Calculated properties

## pristine TiN(100), tetrakis(dimethylamido)hafnium adsorbed on a full inhibitor layer of acetylacetone (enol) (bound by Hacac → C5H7O2* + ½ H2; 3.4 per nm²), 1.78 nm² surface unit cell
optB88-vdW//r²SCAN+rVV10 results
remark: not checked against measurements; its electronic state is in doubt
molecular adsorption energy (negative if bound): -0.90 eV

## a-SiO₂ in the dried state (surface concentration of free OH: 1.4/nm²) with Si sites that are strained and exposed, (cyclopentadienyl)tris(dimethylamido)hafnium adsorbed, 1.45 nm² surface unit cell
ωB97M-V//r²SCAN+rVV10 results
remark: not checked against measurements; one patch of a glass that a learned potential made; the adsorbed molecule has a nearly broken bond; the slab has a lower form
molecular adsorption energy (negative if bound): -3.80 eV

## AlN(0001) with 3/4 ML NH₂ and 1/4 ML NH₃ on the top-layer Al atoms, (2,4-dimethylpentadienyl)(ethylcyclopentadienyl)ruthenium adsorbed, 1.00 nm² surface unit cell
r²SCAN+rVV10 results
remark: not checked against measurements; crowded by its periodic images; the polar slab has an unscreened field
molecular adsorption energy (negative if bound): -0.80 eV

## bare Ru(0001), HfCl4 adsorbed on a full inhibitor layer of 1-hexyne (bound by BuCCH → C6H9* + ½ H2; 6.3 per nm²), 1.57 nm² cell
rev-vdW-DF2//r²SCAN+rVV10 results
remark: not checked against measurements
molecular adsorption energy (negative if bound): -0.29 eV

## hydroxylated monoclinic ZrO2(-111), with 4.5 bridging OH per nm², MoCl5 adsorbed on a full inhibitor layer of (dimethylamino)trimethylsilane (bound by SiMe3(NMe2) + H* → SiC3H9* + C2H7N; 3.0 per nm²), less one molecule per cell,, 1.33 nm² cell
optB88-vdW//r²SCAN+rVV10 results
remark: not checked against measurements; includes a rearrangement of the surface
molecular adsorption energy (negative if bound): -1.98 eV

## bare W(110), HfCl4 adsorbed on a full inhibitor layer of 1,2-ethanedithiol (bound by ethanedithiol → C2H4* + 2 S* + H2; 2.0 per nm²), less one molecule per cell,, 1.48 nm² cell
rev-vdW-DF2//r²SCAN+rVV10 results
remark: not checked against measurements
molecular adsorption energy (negative if bound): -1.95 eV

## a-TiO₂ slab with 4.1 surface OH per nm², tetrakis(dimethylamido)hafnium adsorbed on a full inhibitor layer of ethanol (bound by EtOH + OH* → C2H5O* + H2O; 4.1 per nm²), 1.46 nm² surface unit cell
r²SCAN+rVV10 results
remark: not checked against measurements; one patch of a glass that a learned potential made
molecular adsorption energy (negative if bound): -1.70 eV

## clean (0001) surface of cobalt, MoO2Cl2 adsorbed on a full inhibitor layer of 3-hexyne (bound by hexyne → C6H9* + ½ H2; 3.4 per nm²), 1.47 nm² surface unit cell
rev-vdW-DF2//r²SCAN+rVV10 results
remark: not checked against measurements
molecular adsorption energy (negative if bound): -0.38 eV

## bare Ir(111), tricarbonyl(trimethylenemethane)ruthenium adsorbed, 1.02 nm² cell
optB88-vdW//r²SCAN+rVV10 results
remark: not checked against measurements; the adsorbed molecule has a nearly broken bond
molecular adsorption energy (negative if bound): -2.95 eV

## bare C54-TiSi2(001), tetrakis(dimethylamido)hafnium adsorbed on a full inhibitor layer of acetic acid (bound by AcOH → C2H3O2* + H*; 3.2 per nm²), less one molecule per cell,, 1.57 nm² cell
optB88-vdW//r²SCAN+rVV10 results
remark: not checked against measurements; the slab has a lower form
molecular adsorption energy (negative if bound): -1.80 eV

## bare Mo(110), thiophene adsorbed, 1.12 nm² cell
r²SCAN+rVV10 results
molecular adsorption energy (negative if bound): -2.88 eV

## a-MoO₃ with 4.1 OH/nm² (Mo native oxide model), bis(acetylacetonato)dioxomolybdenum adsorbed, 1.46 nm² surface unit cell
optB88-vdW//r²SCAN+rVV10 results
remark: not checked against measurements; one patch of a glass that a learned potential made
molecular adsorption energy (negative if bound): -1.93 eV